Simulation summary

YbNiIr in Imma, orthorhombic was studied in r²SCAN, where its Drude plasma frequency equals 3.10 eV, its rms Fermi velocity ⟨v_F²⟩^(1/2) equals 1.69 ×10⁵ m/s, its product of resistivity and mean free path equals 12.0 ×10⁻¹⁶ Ω m², its lowest plasma frequency ωp equals 2.73 eV, its largest intraband plasma frequency equals 3.62 eV and its resistivity scaling figure of merit ρλ for the best axis equals 10.2 ×10⁻¹⁶ Ω m².

Within r²SCAN+rVV10, KPuCl6 in C2/m is found to have an electron DOS effective mass of 6.5 m0, an effective density of states for electrons at T = 300 K of 4.1e+20 per cm³, an energy distance to the next-lowest conduction band with the same spin orientation of 0.28 eV, a mh* of 3.4 m0, a valence-band density-of-states effective mass of 2.6 m0 and an effective density of states in the valence band at 300 K of 1e+20 per cm³.

BaThTe₄ in C2/m, monoclinic was studied in r²SCAN+rVV10, where its stiffness matrix element C44 equals 22.9 GPa, its stiffness matrix element C55 equals 26.8 GPa, its stiffness matrix element C66 equals 12.2 GPa, its stiffness matrix element C15 equals 1.4 GPa, its stiffness matrix element C25 equals -5.5 GPa and its stiffness matrix element C35 equals 4.8 GPa.

U₃VSb₅ in P6₃/mcm, hexagonal was studied in r²SCAN, where its theoretical electronic band gap Eg with SOC included equals 0.00 eV.

Within r²SCAN+U, K₂CrOF₅ in Cmcm, orthorhombic is found to have a theoretical direct band gap of 2.18 eV.

Within r²SCAN, Zr3TiAl8 in R3m is found to have a resistivity × MFP, worst axis of 65.9 ×10⁻¹⁶ Ω m².

Within r²SCAN+U, Ba3Fe2NpO9 in P-3m1 is found to have a formation energy from the elements of -2.76 eV/atom.

MgFe₃Pd₁₂ in P4/mmm, tetragonal was studied in r²SCAN, where its theoretical bandgap energy equals 0.00 eV.

Within r²SCAN+rVV10, CuPt-ordered In₀.₅Ga₀.₅Sb is found to have an imaginary part of the dielectric constant due to interband transitions at 3 eV of 13 and an imaginary part of the dielectric constant due to interband transitions at 5 eV of 10.

CTAS (CTAS) was studied in r²SCAN, where its elastic shear modulus equals 51.4 GPa, its elastic modulus (E) equals 134 GPa, its Poisson coefficient equals 0.30, its density equals 4.02 g/cm³, its bulk modulus equals 112 GPa and its universal anisotropy index A^U equals 0.16. When it is measured, the density is 4.04 g/cm³ (langasite type, single crystal, 298 K).

La2CoNi3As4 in P-4m2 was studied in r²SCAN, where its magnetisation μ0M equals 0.11 T and its spin polarization at the Fermi level equals 28 %.

Within r²SCAN, CsOsRhP₂ in I4̄m2, tetragonal is found to have a Drude plasma frequency of 2.61 eV, an rms Fermi velocity ⟨v_F²⟩^(1/2) of 4.85 ×10⁵ m/s, a product of resistivity and mean free path of 37.5 ×10⁻¹⁶ Ω m², a lowest plasma frequency ωp of 0.75 eV, a largest intraband plasma frequency of 3.16 eV and a resistivity scaling figure of merit ρλ for the best axis of 26.3 ×10⁻¹⁶ Ω m².

Within r²SCAN, Ta₂Mn₃Ge in P6₃/mmc, hexagonal is found to have a normalized volume derivative of the magnetic moment, (V/M)(dM/dV) of 2.26 and a bulk modulus of 181 GPa.

Within r²SCAN, Sr8Pd2Ga in Cm is found to have a magnetization M of 0.08 Bohr magnetons per atom.

Within HSE, Rb3Mg2US6 in C2/m is found to have a theoretical bandgap energy of 2.80 eV.

Nb4Mo5 in P-3m1 was studied in r²SCAN (remark: metallic, and in good metals electrons carry most of the heat), where its Pugh ratio (K/G) equals 2.47, its longitudinal sound velocity equals 6.11 km/s, its vt equals 3.13 km/s, its mean sound velocity vm equals 3.51 km/s, its characteristic Debye temperature Θ equals 409 K and its minimum lattice thermal conductivity equals 1.1 W/(m K).

ZrNbRu₂ in P4/mmm, tetragonal was studied in r²SCAN, where its imaginary part of the dielectric constant due to interband transitions at 3 eV equals 28 and its imaginary part of the dielectric constant due to interband transitions at 5 eV equals 16.

Within r²SCAN, SrIrCu in Imma is found to have a N(EF) of 0.56 per eV per atom.

MnGe2F6 in C2/c was studied in r²SCAN+U, where its electron DOS effective mass equals 0.92 m0, its effective density of states for electrons at T = 300 K equals 2.2e+19 per cm³, its energy distance to the next-lowest conduction band with the same spin orientation equals 0.45 eV, its separation between the spin-up and spin-down conduction band minima equals 0.19 eV, its mh* equals 4.0 m0 and its valence-band density-of-states effective mass equals 5.3 m0.

TaCuAu₂ in P4mm, tetragonal was studied in r²SCAN, where its N(EF) equals 0.61 per eV per atom.

LaIr6Sn4 in P-6m2 was studied in r²SCAN, where its L* value equals 77, its CIE a* equals 1, its CIELAB b* equals 2 and its metric chroma C*ab equals 3.

Within r²SCAN, Hf₂Zr₃NbN₆ in C2/m, monoclinic is found to have an average Bader volume of Hf of 10.7 Å^3, an average Bader volume of Zr of 11.3 Å^3, an average Bader volume of Nb of 12.8 Å^3 and an average Bader volume of N of 12.0 Å^3.

Within r²SCAN, Hf₂GaN in P6₃/mmc, hexagonal is found to have a Hf 5d orbital occupancy per atom of 2.8, a Hf 5d-band center vs. EF (occupied states) of -3.23 eV, a Ga 4s orbital occupancy per atom of 1.1, a Ga 4s-band center vs. EF (occupied states) of -6.55 eV, a Ga 4p orbital occupancy per atom of 2.2 and a Ga 4p-band center vs. EF (occupied states) of -2.89 eV.

BaMg2In3 in P63/mmc was studied in r²SCAN, where its σ_abs/V for a small spherical nanoparticle in water at λ = 400–700 nm equals 17 μm²/μm³ and its σ_abs/V for a small spherical nanoparticle in water at λ = 700–1350 nm equals 3.7 μm²/μm³.